First-principles data

Zn₂ZrTiO₆ (R3) | PBEsol | harmonic mean of the directional hole effective masses 1.550 m₀
AlAgCu₂ (P3̄m1) | WC | enthalpy of formation -0.01 eV/atom
CrTiSiN (R3m), under biaxial strain of +1% in the (0001) plane | MACE-MPA-0 (machine-learned potential) | mean atomic volume 11.6 Å^3/atom
WMoGe₂Si₂ (P4mm) | PET-MAD-S 1.6 (machine-learned potential) | lowest zone-centre optic mode frequency (negative when imaginary) 133.7 cm^-1
Ir₄Ga₃Si (Im3̄m) | PBEsol | enthalpy of formation -0.38 eV/atom
alpha-CsPbI₃ | PET-OMAD-S+D3(BJ) (machine-learned potential) | bulk modulus K 17 GPa [experiment: CsPbI3 (orthorhombic Pnma): bulk modulus = 27.7 GPa (298 K, synchrotron XRD)]
InB7P8 (Pmm2) | SCAN | calculated band gap Eg 0.00 eV
In₄GaB₃N₈ (P3m1) | PET-OMAD-S (machine-learned potential) (remark: without LO-TO splitting) | top zone-centre optical mode 1210 cm^-1